DFT results

Crystal; Space group; System; Theory; Result; experimental value
CdPb4S5; No. 79; -; optB86b-vdW; calculated smallest direct gap 1.069 eV; -
In4PAsSb2; No. 25; pressurized to 3 GPa; r²SCANh; calculated smallest direct gap 0.756 eV; -
C; Fd-3m; +2.25% shear strain between [001] and [110]; HISS; "calculated smallest direct gap 7.471 eV; strain energy Es 5.597 meV/atom; τ 14.52 GPa"; unstrained C (diamond, Fd-3m): smallest direct gap = 7.4 eV (298 K)
InLiNa2Br2Cl4; No. 1; +1.6% uniaxial deformation along [100], cell otherwise fixed; r2SCAN; calculated smallest direct gap 3.928 eV; -
PbBiVO5; P-1; at 2.5 GPa; r²SCANh; calculated smallest direct gap 3.811 eV; -
GaAg2YS4; No. 82; -; HSE06; calculated smallest direct gap 2.901 eV; -
cesium azide; No. 123; -; HSE06@PBE; calculated smallest direct gap 5.055 eV; -
TiHf2SiO8; No. 119; pressurized to 3 GPa; rev-vdW-DF2; calculated smallest direct gap 3.737 eV; -
aurous cyanide; No. 183; -; HSE06+D3(BJ); calculated smallest direct gap 2.133 eV; -
zinc tungstate; No. 88; -; HSE06; calculated smallest direct gap 3.597 eV; -
CdPb4STe4; No. 166; under biaxial strain of +1.6% in the (0001) plane; PBEsol; calculated smallest direct gap 0.508 eV; -
InGaPAs; Pmm2; -3.6% uniaxial strain along [001], other dimensions held; HSE06; calculated smallest direct gap 1.386 eV; -